transition-state theory on r2SCAN+rVV10 run on methylated amorphous SiO2 (a model of SiOCH), with 2.8 Si-CH3 and 1.4 OH per nm², carrying the product of O-H* + Ru(PhEt)(Et-chd) → O-Ru(PhEt)(Et-chd·H)*, reaction Ru(PhEt)(Et-chd·H)* + H2 → Ru(Et-chd·H)(H2)* + PhEt (with further changes of bonds), 1.45 nm² supercell, gas pressure 10 Pa (remark: not checked against measurements; a lower path may exist; a structure isn't fully relaxed; an unconfirmed saddle; one patch of a glass that a learned potential made; other bonds change too; the saddle may be that of another motion; the slab may have a lower form; with estimated vibrations) finished: log10 of the site-normalized net reaction rate in s⁻¹ at 150 °C, with competing channels neglected = -10.3, log10 of the site-normalized net reaction rate in s⁻¹ at 250 °C, with competing channels neglected = -7.8, log10 of the site-normalized net reaction rate in s⁻¹ at 350 °C, with competing channels neglected = -6.0, log10 of the site-normalized net reaction rate in s⁻¹ at 450 °C, with competing channels neglected = -4.8
transition-state theory on r2SCAN+rVV10 run on clean Ru(0001), reaction SiMe2(nBu)(NMe2) → C8H20NSi* + H* (by C-H scission; SiMe2(nBu)(NMe2) = butyl(dimethylamino)dimethylsilane), 1.01 nm² supercell, gas pressure 10 Pa (remark: this method missed its lab check on sticking probabilities; assumes that the H is carried off; crowded by its periodic images) finished: log10 of the site-normalized net reaction rate in s⁻¹ at 150 °C, with competing channels neglected = 4.3, log10 of the site-normalized net reaction rate in s⁻¹ at 250 °C, with competing channels neglected = 4.3, log10 of the site-normalized net reaction rate in s⁻¹ at 350 °C, with competing channels neglected = 4.2, log10 of the site-normalized net reaction rate in s⁻¹ at 450 °C, with competing channels neglected = 4.2
transition-state theory on rev-vdW-DF2//r2SCAN+rVV10 run on a-Al2O3 slab with 7.2 surface OH per nm², reaction APTES → C9H22NO3Si* + H* (by N-H scission; APTES = (3-aminopropyl)triethoxysilane), 1.11 nm² supercell, gas pressure 10 Pa (remark: this method missed its lab check on sticking probabilities; crowded by its periodic images; one patch of a glass that a learned potential made; the product can fall back, so it assumes a further step that takes 1 s; the slab has a lower form; with estimated vibrations) finished: log10 of the site-normalized net reaction rate in s⁻¹ at 150 °C, with competing channels neglected = -14.3, log10 of the site-normalized net reaction rate in s⁻¹ at 250 °C, with competing channels neglected = -11.8, log10 of the site-normalized net reaction rate in s⁻¹ at 350 °C, with competing channels neglected = -11.5, log10 of the site-normalized net reaction rate in s⁻¹ at 450 °C, with competing channels neglected = -12.4
transition-state theory on r2SCAN+rVV10 run on a-HfO2 slab with 6.7 surface OH per nm², reaction O-H* + Hf(NMe2)4 → O-Hf(NMe2)3* + HNMe2 (Hf(NMe2)4 = tetrakis(dimethylamido)hafnium) at a full inhibitor layer of acetylacetone (enol) (bound by Hacac + OH* → C5H7O2* + H2O; 3.3 per nm²), less one molecule per cell,, 1.19 nm² supercell, gas pressure 10 Pa (remark: not checked against measurements; a surface atom is drawn up, over an unknown barrier; an unconfirmed saddle; one patch of a glass that a learned potential made; with estimated vibrations) finished: log10 of the site-normalized net reaction rate in s⁻¹ at 150 °C, with competing channels neglected = -14.8, log10 of the site-normalized net reaction rate in s⁻¹ at 250 °C, with competing channels neglected = -13.2, log10 of the site-normalized net reaction rate in s⁻¹ at 350 °C, with competing channels neglected = -12.1